First-principles data

compound; symmetry; theory; ⟨d_NN⟩ (Zr site, 4-fold coordination) [Å]
ZrSiC₂; Cm; r²SCAN; 2.238